Computed values

RbPtIn$_3$Pb in Pmm2 by HSE06 -> mass per unit volume 6.76 g cm⁻³, decomposition energy (negative if stable) 190 meV per atom
Rb$_3$InHfO$_5$ in C2/m by r2SCAN -> mass per unit volume 6.41 g cm⁻³, cohesive energy 4.72 eV/atom
Sr2Ca2Al5 in P63/mmc by r2SCAN -> mass per unit volume 2.65 g cm⁻³, decomposition energy (negative if stable) -4 meV per atom, cohesive energy 3.16 eV/atom, N(E$_F$) 0.51 per eV per atom
gallium antimonide by PBE -> mass per unit volume 5.30 g cm⁻³, decomposition energy (negative if stable) -166 meV per atom, cohesive energy 2.82 eV/atom, N(E$_F$) 0.002 per eV per atom; vs experiment: density 5.6 g/cm³ (solid at its melting point), cohesive energy 3 eV per atom (zincblende)
Nb2I5Br3 in P1 by r²SCAN+D4 -> mass per unit volume 5.05 g cm⁻³, decomposition energy (negative if stable) 17 meV per atom
Mn$_2$Co$_4$BeZn in P4/mmm by r2SCAN -> mass per unit volume 7.97 g cm⁻³, cohesive energy 3.83 eV/atom, N(E$_F$) 0.93 per eV per atom
CaCr3O4 in Pm-3n by r2SCAN -> mass per unit volume 4.79 g cm⁻³, cohesive energy 5.27 eV/atom
bismuth(III) oxide in P$\bar{3}$m1 by PBEsol -> mass per unit volume 10.21 g cm⁻³; vs experiment: Bi2O3 (α, P21/c): density 9.4 g/cm³ (X-ray density)
GaO in P21/m by HSE06 -> mass per unit volume 5.82 g cm⁻³
SmPd5Al in P4/mmm by PBE -> mass per unit volume 9.61 g cm⁻³, decomposition energy (negative if stable) 81 meV per atom, N(E$_F$) 0.29 per eV per atom
FI₃Th in C2/m by r²SCAN+rVV10 -> mass per unit volume 6.43 g cm⁻³, decomposition energy (negative if stable) -12 meV per atom, cohesive energy 4.49 eV/atom
LaPtGa in P2$_1$3 by r2SCAN -> mass per unit volume 9.32 g cm⁻³, decomposition energy (negative if stable) 50 meV per atom, cohesive energy 5.22 eV/atom, N(E$_F$) 0.41 per eV per atom